First-principles data

PET-OMat-S (machine-learned potential) predicts that the point defect Fe_Zn in Zr3Zn4Se [I4/mcm] (1 out of 16) has a substitution energy of 0.8 eV. optB86b-vdW predicts that the point defect Si_Al (12-fold site) in CoAl4 [I4/mmm] (1 out of 36) (remark: doubtful: it includes the strain energy of another functional's geometry) has a substitution energy of 0.4 eV. PET-OMat-S (machine-learned potential) gives Li substituting for Cu in ZrCuSi2 [P4/nmm] (1 in 8) a substitution energy of 0.1 eV. r2SCAN meta-GGA gives the point defect Br_Ru in RuAl2 [Fddd] (1 out of 8) a substitution energy of 6.8 eV. r2SCAN meta-GGA predicts that the point defect Bi_Te (site 2 of 7) in Cd2Hg2Zn3Te7 [Cm] (1 out of 21) has a substitution energy of 1.8 eV. r²SCAN+D3(BJ) gives the point defect Se_Te in NbTeBr3 [P2/c] (1 out of 8) a substitution energy of -0.4 eV. r²SCAN+D3(BJ) predicts that the point defect Se_Te in BeTe (beryllium telluride) [R-3m] (1 out of 26) has a substitution energy of -0.8 eV. r2SCAN meta-GGA gives the point defect Ag_Co in TiCoSi [P-62m] (1 out of 9) a substitution energy of 1.7 eV. vdW-DF2 gives the point defect Mg_Na in Na2CS3 (disodium trithiocarbonate) [C2/c] (1 out of 12) (remark: doubtful: it includes the strain energy of another functional's geometry) a substitution energy of 0.5 eV. MS0 predicts that the point defect Sc_Ti in beta-dialuminium titanium pentaoxide (1 out of 6) (remark: doubtful: it includes the strain energy of another functional's geometry) has a substitution energy of 2.1 eV. HSE06 hybrid DFT gives Al substituting for Ge (site 2 of 3) in Sr2Pd3InGe4 [C222] (1 in 12) a substitution energy of -0.5 eV. DFT (PBEsol) gives In substituting for Au in NbAu2 [P6/mmm] (1 in 18) (remark: doubtful) a substitution energy of 0.8 eV. SevenNet-l3i5 (machine-learned potential) gives the point defect Cr_Al in NiAs-type aluminium arsenide (1 out of 18) a substitution energy of 0.1 eV. HSE06 hybrid DFT predicts that S substituting for O (site 4 of 4) in YScTa2O8 [C2] (1 in 16) (remark: doubtful: it includes the strain energy of another functional's geometry) has a substitution energy of 4.4 eV. SG4 gives the point defect In_Au in Ca2AuCu3Ge4 [P-4m2] (1 out of 4) (remark: doubtful: it includes the strain energy of another functional's geometry) a substitution energy of 0.5 eV. r²SCAN+rVV10 gives the point defect Ag_Si in FeSi-type cobalt monosilicide (1 out of 16) a substitution energy of 3.2 eV. r2SCAN meta-GGA gives the point defect Cu_Hg in tiemannite (mercury(II) selenide) (1 out of 16) a substitution energy of 0.3 eV. PET-OMAD-S (machine-learned potential) gives the point defect Zn_Al in Ti2Pd9Al [P4/mmm] (1 out of 4) a substitution energy of 1.1 eV. rVV10 predicts that the point defect Ni_Au in AuSb2S2 [P-1] (1 out of 6) has a substitution energy of -0.2 eV. r2SCAN meta-GGA predicts that the point defect Zn_Pb in altaite (lead monotelluride) (1 out of 16) has a substitution energy of 0.6 eV. DFT (PBEsol) predicts that the point defect Na_Ba in cubic barium zirconium oxide [Pm-3m] (1 out of 8) has a substitution energy of 4.8 eV. AM05 predicts that the point defect Au_Ni in Zr5NiSb3 [P63/mcm] (1 out of 4) (remark: doubtful: it includes the strain energy of another functional's geometry) has a substitution energy of -0.2 eV. MACE-MPA-0+D3(BJ) (machine-learned potential) predicts that Ga substituting for Zn in ZnSnAsSb [Cc] (1 in 8) has a substitution energy of -0.1 eV. r²SCAN+rVV10 gives the point defect Fe_Mn in MgMnC2O6 [R-3] (1 out of 4) (remark: doubtful: the run may have ended in a false, metastable or unconverged electronic or spin state) a substitution energy of 1.9 eV.